First-principles data

r²SCAN+rVV10 gives parallel-aligned 2L GaS under interlayer sliding from AbbA-BccB to AbbA-CaaC stacking (under a normal load of 4 GPa, stacking sequence read from the bottom, uppercase = anion) (remark: not checked against measurements; the shear stress is rough) an ideal interlayer shear strength of 923 MPa. optB86b-vdW predicts that R-stacked bilayer MoS2 sliding from the AbA BcB to the AbA CaC configuration (biaxially strained by -2%, stacking written from the bottom layer up, anion sites capitalized) (remark: not checked against measurements) has an ideal interlayer shear strength of 481 MPa. r²SCAN+rVV10 gives a bilayer of HfSSe (Se-Hf-S from the bottom) on GaSe sliding from AbbA BaC to AbbA CbA stacking (site order bottom to top, uppercase = anion, coherently strained layers) (remark: not checked against measurements; the shear stress is rough) a peak interlayer shear stress (out of AbbA CbA stacking) of 333 MPa. LDA predicts that a bilayer of H-MoSeTe (Se-Mo-Te from the bottom) sliding from AbA BaB to AbA CbC stacking (stacking written from the bottom layer up, anion sites capitalized) (remark: not checked against measurements) has a maximum shear stress along the interlayer sliding path out of AbA BaB of 929 MPa. r²SCAN+rVV10 predicts that a bilayer of GaSe-type Ga2SSe (Se-Ga-Ga-S from the bottom) on GaSe sliding from AbbA BaaB to AbbA CbbC stacking (site order bottom to top, uppercase = anion, coherently strained layers) (remark: not checked against measurements; the shear stress is rough) has a peak interlayer shear stress (out of AbbA BaaB stacking) of 266 MPa. r²SCAN+rVV10 predicts that a parallel bilayer of GaSe sliding from AbbA BccB to AbbA CaaC stacking (under a vertical pressure of 4 GPa, sites lettered from the bottom, anions in capitals) (remark: not checked against measurements; the shear stress is rough) has an ideal interlayer shear strength of 902 MPa. LDA predicts that a bilayer of GaSe-type GaInSe2 (Se-Ga-In-Se from the bottom) sliding from AbbA BaaB to AbbA CbbC stacking (sites lettered from the bottom, anions in capitals) (remark: not checked against measurements) has a peak interlayer shear stress (out of AbbA CbbC stacking) of 346 MPa. optB86b-vdW predicts that a parallel two-layer stack of SnS2 on ZrS2 during interlayer slip from the AbC AbC state to the AbC BcA state (site order bottom to top, uppercase = anion, coherently strained layers) (remark: not checked against measurements) has a maximum lateral shear stress between the layers, starting from AbC AbC stacking of 428 MPa. LDA predicts that the ZrSSe/SnSe2 heterobilayer (ZrSSe on top, ordered Se-Zr-S from the bottom) under interlayer sliding from AbC AcB to AbC BaC stacking (site order bottom to top, uppercase = anion, coherently strained layers) (remark: not checked against measurements) has a maximum lateral shear stress between the layers, starting from AbC BaC stacking of 443 MPa.